formula, system, method, remark, initial-state ΔBE(Ga 1s) vs. the Ga mean in the defect-free film [eV], initial-state gallium 1s core-electron binding energy minus that of the same atom without the defect [eV]
non-crystalline InGaZnO4, "Ga atom (bonded to 5 O; 3.92 Å from the defect) at an O vacancy (charge 0; the missing O was bonded to 1 Ga and 2 Zn; nearest metals Ga at 1.5 Å, Zn at 1.5 Å, Zn at 2.2 Å, Ga at 3.2 Å and Ga at 3.6 Å)", DFT-r2SCAN, not checked against measurements; a learned potential made the glass; with the core hole its sign may differ, 0.23, 0.03